When half-Heusler PtScSb (F-43m) is calculated with r2SCAN+rVV10, harmonic, the lowest zone-centre optical mode frequency calculated with r2SCAN (negative if imaginary) is 157 cm^-1, the r2SCAN maximum zone-center phonon frequency without the nonanalytic correction is 233 cm^-1, the r2SCAN minimum phonon frequency ω_min over cell-doubling modes (< 0 if imaginary) is 75 cm^-1, the phonon ω_min (r2SCAN, negative if imaginary, else 0) is 0 cm^-1, the highest r2SCAN phonon frequency is 271 cm^-1 and the mode-averaged phonon frequency ω_avg from the r2SCAN meta-GGA is 162 cm^-1.

We ran r2SCAN, harmonic on CaB2C6 (Cmmm) and found that its lowest zone-centre optical mode frequency calculated with r2SCAN (negative if imaginary) is 131 cm^-1, its r2SCAN maximum zone-center phonon frequency without the nonanalytic correction is 1397 cm^-1, its r2SCAN minimum phonon frequency ω_min over cell-doubling modes (< 0 if imaginary) is 76 cm^-1, its phonon ω_min (r2SCAN, negative if imaginary, else 0) is 0 cm^-1, its highest r2SCAN phonon frequency is 1451 cm^-1 and its mode-averaged phonon frequency ω_avg from the r2SCAN meta-GGA is 767 cm^-1.

We ran r2SCAN, harmonic on CsCl-type AlSc and found that its lowest zone-centre optical mode frequency calculated with r2SCAN (negative if imaginary) is 294 cm^-1, its r2SCAN maximum zone-center phonon frequency without the nonanalytic correction is 294 cm^-1, its r2SCAN minimum phonon frequency ω_min over cell-doubling modes (< 0 if imaginary) is 58 cm^-1, its phonon ω_min (r2SCAN, negative if imaginary, else 0) is 0 cm^-1, its highest r2SCAN phonon frequency is 350 cm^-1 and its mode-averaged phonon frequency ω_avg from the r2SCAN meta-GGA is 221 cm^-1.

We ran r2SCAN, harmonic on ZnCa2N (Cmcm) and found that its lowest zone-centre optical mode frequency calculated with r2SCAN (negative if imaginary) is 71 cm^-1, its r2SCAN maximum zone-center phonon frequency without the nonanalytic correction is 473 cm^-1, its r2SCAN minimum phonon frequency ω_min over cell-doubling modes (< 0 if imaginary) is -59 cm^-1, its phonon ω_min (r2SCAN, negative if imaginary, else 0) is -59 cm^-1 and its highest r2SCAN phonon frequency is 476 cm^-1.

We ran r2SCAN, harmonic on Ga2Co3Er (P6/mmm) and found that its lowest zone-centre optical mode frequency calculated with r2SCAN (negative if imaginary) is 56 cm^-1, its r2SCAN maximum zone-center phonon frequency without the nonanalytic correction is 298 cm^-1, its r2SCAN minimum phonon frequency ω_min over cell-doubling modes (< 0 if imaginary) is 46 cm^-1, its phonon ω_min (r2SCAN, negative if imaginary, else 0) is 0 cm^-1, its highest r2SCAN phonon frequency is 306 cm^-1 and its mode-averaged phonon frequency ω_avg from the r2SCAN meta-GGA is 166 cm^-1.

We ran r2SCAN+rVV10, harmonic on CuZn2AlTe4 (I-42m) and found that its lowest zone-centre optical mode frequency calculated with r2SCAN (negative if imaginary) is 58 cm^-1, its r2SCAN maximum zone-center phonon frequency without the nonanalytic correction is 308 cm^-1, its r2SCAN minimum phonon frequency ω_min over cell-doubling modes (< 0 if imaginary) is 42 cm^-1, its phonon ω_min (r2SCAN, negative if imaginary, else 0) is 0 cm^-1, its highest r2SCAN phonon frequency is 321 cm^-1 and its mode-averaged phonon frequency ω_avg from the r2SCAN meta-GGA is 145 cm^-1.

We ran r2SCAN, harmonic on Pt3Mg2O8 (P6_3mc) and found that its lowest zone-centre optical mode frequency calculated with r2SCAN (negative if imaginary) is 65 cm^-1, its r2SCAN maximum zone-center phonon frequency without the nonanalytic correction is 674 cm^-1, its r2SCAN minimum phonon frequency ω_min over cell-doubling modes (< 0 if imaginary) is 42 cm^-1, its phonon ω_min (r2SCAN, negative if imaginary, else 0) is 0 cm^-1, its highest r2SCAN phonon frequency is 685 cm^-1 and its mode-averaged phonon frequency ω_avg from the r2SCAN meta-GGA is 405 cm^-1.

We ran r2SCAN, harmonic on Pt6Sc2B (R-3m) and found that its lowest zone-centre optical mode frequency calculated with r2SCAN (negative if imaginary) is 68 cm^-1, its r2SCAN maximum zone-center phonon frequency without the nonanalytic correction is 645 cm^-1, its r2SCAN minimum phonon frequency ω_min over cell-doubling modes (< 0 if imaginary) is 25 cm^-1, its phonon ω_min (r2SCAN, negative if imaginary, else 0) is 0 cm^-1, its highest r2SCAN phonon frequency is 667 cm^-1 and its mode-averaged phonon frequency ω_avg from the r2SCAN meta-GGA is 175 cm^-1.

We ran r2SCAN, harmonic on NaK2OBr (P4/mmm) and found that its lowest zone-centre optical mode frequency calculated with r2SCAN (negative if imaginary) is 36 cm^-1, its r2SCAN maximum zone-center phonon frequency without the nonanalytic correction is 417 cm^-1, its r2SCAN minimum phonon frequency ω_min over cell-doubling modes (< 0 if imaginary) is -41 cm^-1, its phonon ω_min (r2SCAN, negative if imaginary, else 0) is -41 cm^-1 and its highest r2SCAN phonon frequency is 455 cm^-1.

When Bi6TeO12 (R-3) is calculated with r2SCAN+rVV10, harmonic, the lowest zone-centre optical mode frequency calculated with r2SCAN (negative if imaginary) is 70 cm^-1, the r2SCAN maximum zone-center phonon frequency without the nonanalytic correction is 706 cm^-1, the r2SCAN minimum phonon frequency ω_min over cell-doubling modes (< 0 if imaginary) is 36 cm^-1, the phonon ω_min (r2SCAN, negative if imaginary, else 0) is 0 cm^-1, the highest r2SCAN phonon frequency is 710 cm^-1 and the mode-averaged phonon frequency ω_avg from the r2SCAN meta-GGA is 277 cm^-1.

We ran r2SCAN, harmonic on beta1-ZnNi and found that its lowest zone-centre optical mode frequency calculated with r2SCAN (negative if imaginary) is 226 cm^-1, its r2SCAN maximum zone-center phonon frequency without the nonanalytic correction is 264 cm^-1, its r2SCAN minimum phonon frequency ω_min over cell-doubling modes (< 0 if imaginary) is 63 cm^-1, its phonon ω_min (r2SCAN, negative if imaginary, else 0) is 0 cm^-1, its highest r2SCAN phonon frequency is 278 cm^-1 and its mode-averaged phonon frequency ω_avg from the r2SCAN meta-GGA is 183 cm^-1.

We ran r2SCAN, harmonic on Ti2Sc2O7 (Fd-3m) and found that its lowest zone-centre optical mode frequency calculated with r2SCAN (negative if imaginary) is -122 cm^-1, its r2SCAN maximum zone-center phonon frequency without the nonanalytic correction is 836 cm^-1, its r2SCAN minimum phonon frequency ω_min over cell-doubling modes (< 0 if imaginary) is -115 cm^-1, its phonon ω_min (r2SCAN, negative if imaginary, else 0) is -122 cm^-1 and its highest r2SCAN phonon frequency is 866 cm^-1.

We ran r2SCAN, harmonic on TiHf2N3 (I4/mmm) and found that its lowest zone-centre optical mode frequency calculated with r2SCAN (negative if imaginary) is 123 cm^-1, its r2SCAN maximum zone-center phonon frequency without the nonanalytic correction is 615 cm^-1, its r2SCAN minimum phonon frequency ω_min over cell-doubling modes (< 0 if imaginary) is 71 cm^-1, its phonon ω_min (r2SCAN, negative if imaginary, else 0) is 0 cm^-1, its highest r2SCAN phonon frequency is 653 cm^-1 and its mode-averaged phonon frequency ω_avg from the r2SCAN meta-GGA is 340 cm^-1.

We ran r2SCAN, harmonic on AlPt5Sc2 (Pbam) and found that its lowest zone-centre optical mode frequency calculated with r2SCAN (negative if imaginary) is 49 cm^-1, its r2SCAN maximum zone-center phonon frequency without the nonanalytic correction is 328 cm^-1, its r2SCAN minimum phonon frequency ω_min over cell-doubling modes (< 0 if imaginary) is 22 cm^-1, its phonon ω_min (r2SCAN, negative if imaginary, else 0) is 0 cm^-1, its highest r2SCAN phonon frequency is 346 cm^-1 and its mode-averaged phonon frequency ω_avg from the r2SCAN meta-GGA is 157 cm^-1.

We ran harmonic phonons (r2SCAN, with PBEsol+U's Born charges) on Pt4Cu3CaO12 (Im-3) and found that its lowest zone-centre optical mode frequency calculated with r2SCAN (negative if imaginary) is -73 cm^-1, its r2SCAN maximum zone-center phonon frequency without the nonanalytic correction is 655 cm^-1, its r2SCAN minimum phonon frequency ω_min over cell-doubling modes (< 0 if imaginary) is -43 cm^-1, its phonon ω_min (r2SCAN, negative if imaginary, else 0) is -73 cm^-1 and its highest r2SCAN phonon frequency is 671 cm^-1.

We ran r2SCAN, harmonic on PtTi3N (R-3c) and found that its lowest zone-centre optical mode frequency calculated with r2SCAN (negative if imaginary) is -30 cm^-1, its r2SCAN maximum zone-center phonon frequency without the nonanalytic correction is 626 cm^-1, its r2SCAN minimum phonon frequency ω_min over cell-doubling modes (< 0 if imaginary) is 66 cm^-1, its phonon ω_min (r2SCAN, negative if imaginary, else 0) is -30 cm^-1 and its highest r2SCAN phonon frequency is 626 cm^-1.